Calculated properties

1. rhombohedral PdGaSn (space group R3m): DFT-PBEsol energy of formation -0.28 eV per atom
2. WPt5 (space group P4/mmm): WC (remark: doubtful: it includes the strain energy of another functional's geometry) energy of formation -0.15 eV per atom
3. trigonal InB₅AsSb₅ (space group P3m1): WC (remark: doubtful: it includes the strain energy of another functional's geometry) energy of formation 0.34 eV per atom
4. hexagonal Zr₆IrBiSb (space group P-62c): DFT-PBEsol energy of formation -0.64 eV per atom
5. monoclinic Ta₅Au (space group C2/m): PET-OMAD-S (machine-learned potential) energy of formation -0.03 eV per atom
6. hexagonal Ni₄ZnGaN₂ (space group P-6m2): r²SCAN+rVV10 energy of formation 0.11 eV per atom
7. orthorhombic Ti₂NbSb (space group Ama2): DFT-HSE06 (remark: doubtful: it includes the strain energy of another functional's geometry) energy of formation -0.42 eV per atom
8. trigonal SrCd₂Bi₂ (space group P-3m1): DFT-PBEsol energy of formation -0.38 eV per atom